Computed values

| crystal | symmetry | case | theory | result | observed |
|---|---|---|---|---|---|
| Mn3F8 | P21/c | - | r2SCAN+U | average volume per atom 13 Å³/atom | - |
| triclinic PdZrO3 | No. 2 | - | DFT-r2SCAN | average volume per atom 12 Å³/atom | - |
| monoclinic Ti8Si | No. 15 | - | DFT-r2SCAN | crystal density 4.59 g/cc; E_hull (compound itself excluded from the hull) 29 meV per atom; E_coh 4.89 eV per atom; Fermi-level density of states 0.76 per eV per atom | - |
| orthorhombic HfMn4Si3 | No. 63 | element: N | DFT-r2SCAN | avg. E_bind per interstitial N atom 1.32 eV; volume increase of the N-filled structure relative to the unfilled host 2.8 %; energy of the N-filled structure relative to competing phases 137 meV per atom; abs(ΔV) per N atom added 3 Å³ | - |
| tetragonal AgZn2AlO4 | No. 121 | - | AFQMC on cohesion (with the RPA's size correction) | atomisation energy per atom calculated with AFQMC 4.40 eV per atom; relative correlation contribution to the cohesive energy 37 % | - |
| monoclinic CaMn3V4O12 | No. 12 | - | r2SCAN+U | K0 211 GPa | - |
| TaNb4Fe4Si4 | I4/m | - | DFT-r2SCAN | crystal density 7.90 g/cc; E_hull (compound itself excluded from the hull) 17 meV per atom; E_coh 6.00 eV per atom; Fermi-level density of states 0.43 per eV per atom | - |
| trigonal TiGeMoS4 | No. 156 | - | r2SCAN+rVV10 | formation enthalpy -0.9 eV per atom | - |
| orthorhombic BiAuHfTe4 | No. 62 | - | r2SCAN+rVV10 | calculated direct band gap 0.76 eV | - |
| cubic LiTi3CN3 | No. 221 | - | DFT-r2SCAN | magnetic moment 0.0 μB/atom | - |
| cubic ScCuGe | No. 216 | (331) facet | DFT-r2SCAN | surface energy σ 1.8 J/m2 | - |
| BaBiCuF7 | Pna21 | - | DFT-r2SCAN | magnetic moment 0.0 μB/atom | - |
| orthorhombic NbSeF2 | No. 65 | - | DFT-r2SCAN | calculated direct band gap 1.10 eV | - |
| hexagonal YPd3Bi3 | No. 186 | - | r2SCAN+rVV10 | crystal density 10.63 g/cc; E_hull (compound itself excluded from the hull) 127 meV per atom; E_coh 4.12 eV per atom; Fermi-level density of states 0.44 per eV per atom | - |
| orthorhombic YMoSbO7 | No. 19 | - | r2SCAN+rVV10 | formation enthalpy -2.3 eV per atom | - |
| SiSe2 | P42/nmc | - | r2SCAN+rVV10 | crystal density 4.21 g/cc; E_coh 3.86 eV per atom | SiSe2 (phase not stated): density 3.665 g/cm³, cohesive energy 3.61 eV per atom (heats of formation) |
| orthorhombic MgSb2S4 | No. 36 | (011) facet | r2SCAN+rVV10 | surface energy σ 0.4 J/m2 | - |
| Ba3BiSnO4 | P4/nmm | - | DFT-r2SCAN | average volume per atom 23 Å³/atom | - |
| rhombohedral CaAlSn5 | No. 160 | - | DFT-r2SCAN | average volume per atom 32 Å³/atom | - |
| monoclinic CaNF | No. 12 | - | DFT-r2SCAN | formation enthalpy -2.4 eV per atom | - |
| triclinic V4SiCO8 | No. 2 | - | r2SCAN+U | formation enthalpy -2.1 eV per atom | - |
| tetragonal V4O5 | No. 87 | (130) facet | DFT-r2SCAN | surface energy σ 1.4 J/m2 | - |
| hexagonal Y2Cu3O6 | No. 191 | - | r2SCAN+U | formation enthalpy -1.5 eV per atom | - |
| SrLa3SbSe4 | P4/mmm | - | DFT-r2SCAN | magnetic moment 0.0 μB/atom | - |